First-principles data

At the RPBE on r²SCAN geometries level, W on Ru's site in amorphous Ru50Ta50 (mean over sites) (remark: not checked against measurements; a learned potential made the glass; only 2 sites gave a value) shows an E<sub>sub</sub> (vs. bulk W and bulk Ru) of 0.75 eV.
At the ωB97M-V//r²SCAN+rVV10 level, the reaction OH* + iPrOH → OiPr* + H2O (iPrOH = isopropanol) on methylated amorphous SiO2 (a model of SiOCH), with 2.8 Si-CH3 and 1.4 OH per nm² (1.45 nm² cell) (remark: r2SCAN+rVV10 missed its lab check on barriers; one patch of a glass that a learned potential made; the slab may have a lower form) shows an energy barrier with respect to the adsorbed state of 1.40 eV and a TS energy relative to separated reactants of 0.55 eV.
According to optB88-vdW//rev-vdW-DF2, the reaction Zr(N(CH3)2)* → Zr(CH3NCH2)* + H* on Si-terminated ZrSi2(021) (axes c < a < b) (remark: this method puts whole depositions too far uphill) has an energy of reaction with all species adsorbed separately of 0.27 eV.
According to DFT (r2SCAN), a substitutional Al impurity at the La site in hexagonal lanthanum oxide (P-3m1) (charge 0, atom: O with 5 La at 2.40 to 2.84 Å, 3.6 Å from the defect) has a ground-state Bader charge of O of -1.41 e and an O Bader charge variation ΔQ with respect to the perfect lattice of 0.03 e.
At the HSE06 on r²SCAN geometries level, an O atom (bonded to 2 In and 1 Ga; to 3 In and 1 Ga without the defect; 1.93 Å from the defect) at an O vacancy (charge +2; the missing O was bonded to 3 In and 1 Ga; nearest metals Ga at 1.9 Å, In at 2.3 Å, In at 2.5 Å, In at 2.5 Å and In at 3.4 Å) in a-In-Ga-O (cation ratio In:Ga = 3:1) (remark: such values missed their lab check; a learned potential made the glass; includes a lasting rearrangement of the glass) shows a ¹⁷O C_Q of -4.24 MHz.
At the rev-vdW-DF2 level, the formation of OH* and SiI* from SiIOH* on (10-11)-oriented hexagonal MoSi<sub>2</sub> with a terminating Si layer shows a transition-state O–Si bond length for the bond being broken of 2.25 Å, an imaginary frequency of the transition state (magnitude, rigid slab) of 141 cm^-1, a Bader charge on the adsorbate in the transition state (net) of -0.67 e and a ΔE<sub>ZPE</sub>‡ for the forward reaction of -0.02 eV.
According to transition-state theory with Eckart tunneling on CCSD(T)//ωB97X-D3(BJ), the gas-phase ligand-exchange reaction MoO<sub>2</sub>F<sub>2</sub> + AlH(CH<sub>3</sub>)<sub>2</sub> → MoH(O)<sub>2</sub>F + Al(CH<sub>3</sub>)<sub>2</sub>F (remark: not checked against measurements; in ωB97M-V at 300 °C it's limited by collisions, so only an upper bound; overstated, as the saddle lies below the reactants; its basis overbinds saddles with such heavy atoms, so the barrier is probably too low) has a base-10 logarithm of the limiting high-pressure rate constant k<sub>∞</sub> in cm³ molecule⁻¹ s⁻¹ at 100 °C of -9.5, a base-10 logarithm of the limiting high-pressure rate constant k<sub>∞</sub> in cm³ molecule⁻¹ s⁻¹ at 200 °C of -9.4, a base-10 logarithm of the limiting high-pressure rate constant k<sub>∞</sub> in cm³ molecule⁻¹ s⁻¹ at 300 °C of -9.4 and a base-10 logarithm of the limiting high-pressure rate constant k<sub>∞</sub> in cm³ molecule⁻¹ s⁻¹ at 400 °C of -9.3.
According to RPBE//rev-vdW-DF2, the loss of one H atom from adsorbed AlHF<sub>2</sub> to the W(110) surface, leaving AlF<sub>2</sub>* and H* (remark: this method puts whole depositions too far uphill) has an energy of reaction with all species adsorbed separately of -0.08 eV.
At the r²SCAN+rVV10 level, a free-standing (111) film of 5 cation layers cut from polar orthorhombic (Pca21) HfO2 (polar axis c, with 2 × (O replaced by NH) on each face per 45 Å² cell) (remark: not checked against measurements) shows an average M–O_4c bond length on the positive polar face of 2.18 Å and a mean QTAIM charge of O with 4 nearest-neighbour cations at the polarisation's positive face of -1.35 e.
According to LAK on r²SCAN geometries, an O atom (bonded to 2 In, 1 Ga and 1 Zn; 3.11 Å from the defect) at an O vacancy holding two H (charge 0; as two H on metals; the missing O was bonded to 2 In, 1 Ga and 1 Zn; nearest metals Ga at 2.1 Å, In at 2.2 Å, Zn at 2.3 Å, In at 2.5 Å and Zn at 3.2 Å) in glassy InGaZnO<sub>4</sub> (remark: such values missed their lab check; a learned potential made the glass; the sign means little, as η is near 1) has a ¹⁷O C_Q of 2.13 MHz.
According to DFT-PBEsol, a 2-atom Co cluster on bare RuO2(110) (lowest form found, unreacted with the surface) (remark: the same calculation in r2SCAN+rVV10 missed its lab check; rests on an intact structure that is metastable against reacting with the surface; the slab's magnetism may be an artefact) has an energy gain per atom on clustering of isolated adatoms (positive if clustering is favorable) of 0.20 eV, a ΔE for detaching one adatom to infinite separation on the surface of 0.40 eV, an energy per metal atom referenced to the bulk phase of the metal of 1.59 eV and an E<sub>b</sub>/n relative to isolated gas-phase atoms (positive = bound) of 4.23 eV.
At the rev-vdW-DF2 level, RuO<sub>3</sub>/Ru(10-15) shows a shortest Ru(adsorbate)–Ru(surface) bond length of 2.60 Å, a shortest adsorbate-to-substrate O–Ru bond distance of 1.85 Å and a largest Ru-O bond length inside the adsorbate of 2.03 Å.
According to LAK, InLa<sub>2</sub>Ni<sub>2</sub> (P4/mbm) (DFT-r2SCAN optimised crystal structure) has a Sharvin conductance per unit area through the (001) plane of 0.498 ×10¹⁵ S/m², a Sharvin conductance per unit area through the (100) plane of 0.412 ×10¹⁵ S/m², a Sharvin conductance per unit area through the (110) plane of 0.430 ×10¹⁵ S/m², a Sharvin conductance per unit area through the (101) plane of 0.502 ×10¹⁵ S/m² and a Sharvin conductance per unit area through the (111) plane of 0.502 ×10¹⁵ S/m².
At the ωB97X-D3(BJ) level, the transition state of the gas-phase oxidative addition MoCp2 + SiH2Cl2 → Mo(SiH2Cl)Cp2Cl (triplet path) shows an imaginary frequency ν‡ (absolute value) of 138 cm^-1, a C–Si bond length (additional bond between the reactants) of 2.83 Å, a Mayer bond index of the additional C–Si bond joining the two reactants of 0.14, a Hirshfeld group charge Q of the atoms originating from the first reactant of 0.51 e and a net spin population on the first reactant fragment of 1.83.
At the rev-vdW-DF2 level, CH3CH2CH adsorbed on Mo(110) shows a net adsorbate charge (Bader partitioning of the electron density) of -0.74 e, an adsorption-induced work function shift Δφ for a surface area of 1.12 nm² per adsorbate of -0.54 eV and a highest harmonic wavenumber of the adsorbate of 3016 cm^-1.
At the DFT (r2SCAN) level, the 96 O atoms in amorphous phase of In-Ga-Zn-O with 1:3:2 cation stoichiometry (quenched structure 5, no defects) (remark: not checked against measurements; a learned potential made the glass) shows an initial-state ⟨ΔE<sub>B</sub>⟩ for O 1s (3 sites coordinated by 2 In, 1 Ga and 1 Zn, relative to ⟨E<sub>B</sub>⟩ of all O sites) of 0.24 eV, a mean initial-state O 1s core-level shift (CLS) of the 13 sites with 1 In and 2 Ga nearest neighbours, relative to the mean binding energy of all O sites of 0.06 eV, an initial-state ⟨ΔE<sub>B</sub>⟩ for O 1s (3 sites coordinated by 1 In, 2 Ga and 1 Zn, relative to ⟨E<sub>B</sub>⟩ of all O sites) of -0.20 eV, an initial-state ⟨ΔE<sub>B</sub>⟩ for O 1s (11 sites coordinated by 1 In, 1 Ga and 1 Zn, relative to ⟨E<sub>B</sub>⟩ of all O sites) of -0.24 eV and an initial-state ⟨ΔE<sub>B</sub>⟩ for O 1s (9 sites coordinated by 1 In, 1 Ga and 2 Zn, relative to ⟨E<sub>B</sub>⟩ of all O sites) of 0.16 eV.